Simulation summary

compound  symmetry  system  functional  remark  formation energy with Fermi level in mid gap [eV]  most stable charge with Fermi level in mid gap [e]
gallium aluminum phosphide GaAl₃P₄  #215  I substituting for P, an ordered alloy, with the pure elements as reservoirs  r2SCAN with HSE06 band edges  not converged with the cell's size; not checked against measurements  2.04  2